Computed values

## Cs6B2AsP3 (P1)
MACE-MPA-0 (machine-learned potential) results
minimum optical phonon frequency ω_min at the Γ point (imaginary modes negative): 28.85 1/cm

## NH4Br (Imm2)
r2SCAN meta-GGA results
remark: doubtful: two programs disagree under PBEsol
minimum optical phonon frequency ω_min at the Γ point (imaginary modes negative): -110.2 1/cm

## Mg2SiO4 (P-3m1), +1% biaxial strain in the (0001) plane
r2SCAN meta-GGA results
minimum optical phonon frequency ω_min at the Γ point (imaginary modes negative): 157.6 1/cm
mean electronic dielectric constant ε∞: 2.704
mean long-wavelength refractive index: 1.644
optical anisotropy Δn (ne − no): 0.021
experiment: unstrained Mg2SiO4 (forsterite): refractive index = 1.67 (at 589 nm, single value for birefringent crystal); unstrained Mg2SiO4 (forsterite, Pnma): size of the birefringence = 0.035 (at 589 nm, gamma minus alpha)

## TiPd2Sn (P4/mmm)
DFT (PBEsol) results
minimum optical phonon frequency ω_min at the Γ point (imaginary modes negative): 90.38 1/cm

## Co3InAl2 (P4/mmm)
DFT (PBEsol) results
minimum optical phonon frequency ω_min at the Γ point (imaginary modes negative): 121.4 1/cm

## Ag2HfSe3 (Imm2)
DFT (PBEsol) results
minimum optical phonon frequency ω_min at the Γ point (imaginary modes negative): 27.45 1/cm

## Al2B3N5 (I-4m2)
r2SCAN meta-GGA results
minimum optical phonon frequency ω_min at the Γ point (imaginary modes negative): 223.7 1/cm
mean electronic dielectric constant ε∞: 4.510
mean long-wavelength refractive index: 2.124
optical anisotropy Δn (ne − no): -0.017

## BeZn2Te3 (P3m1), at 0.5 GPa
PET-MAD-S 1.6+D3(BJ) (machine-learned potential) results
minimum optical phonon frequency ω_min at the Γ point (imaginary modes negative): 43.52 1/cm

## AuAlS2 (I4/mcm), in the InAlS2 lattice
DFT (PBEsol) results
minimum optical phonon frequency ω_min at the Γ point (imaginary modes negative): -173.8 1/cm

## Cu3AsTe2Se2 (C2)
SevenNet-l3i5 (machine-learned potential) results
minimum optical phonon frequency ω_min at the Γ point (imaginary modes negative): 44.88 1/cm

## SrMoF6 (P312), -0.8% equibiaxial strain in (11-20)
DFT (PBEsol) results
minimum optical phonon frequency ω_min at the Γ point (imaginary modes negative): -55.18 1/cm

## VSiW (I4mm)
HSE06 hybrid DFT results
remark: doubtful: differences from other cells or methods may come from unequal k-meshes, smearings or other settings
minimum optical phonon frequency ω_min at the Γ point (imaginary modes negative): 154.1 1/cm

## Ag4In3GaO8 (P-3m1)
PET-MAD-S 1.6 (machine-learned potential) results
minimum optical phonon frequency ω_min at the Γ point (imaginary modes negative): 13.57 1/cm
isotropic average of the lattice thermal conductivity tensor at 300 K: 9.199 W m⁻¹ K⁻¹
phonon thermal conductivity κph in the plane normal to c at 300 K: 8.224 W m⁻¹ K⁻¹
c-axis component of the lattice thermal conductivity tensor at 300 K: 11.15 W m⁻¹ K⁻¹
directionally averaged lattice thermal conductivity at 300 K without isotope scattering: 9.242 W m⁻¹ K⁻¹

## HgSe (P3_221), under uniaxial strain of -2.25% in the [1-100] direction
DFT (PBEsol) results
minimum optical phonon frequency ω_min at the Γ point (imaginary modes negative): 26.67 1/cm

## AcCuSeO6 (P312), in the AcCuTeO6 lattice
DFT (PBEsol) results
minimum optical phonon frequency ω_min at the Γ point (imaginary modes negative): 89.65 1/cm

## ZrAuAl (F-43m)
PET-OMat-S (machine-learned potential) results
minimum optical phonon frequency ω_min at the Γ point (imaginary modes negative): 182.0 1/cm